Computed values

tetragonal (P42/nmc) phase of HfO2 doped with Pr on 6.25% of cation sites, with 1.56% of the O sites vacant for charge compensation, stress-free, one quasi-random Hf30Pr2O63 cell by r2SCAN+rVV10 (remark: the tetragonal cell is distorted, and is tetragonal only on average; the cell is held, and may deform if free) -> average Z*_Born(Pr) 4.14 e, average Z*_Born(Hf) 5.21 e, average Z*_Born(O) -2.61 e